BiSbSeTe₂ (R3m), ultrathin sheet, 2 monolayers
functional: PET-OMat-S+D3(BJ) (machine-learned potential)
cleavage energy: 0.40 J m⁻²

KRb₃SeS₄ (R3m)
functional: GGA-PBE
electron effective mass: 1.92 mₑ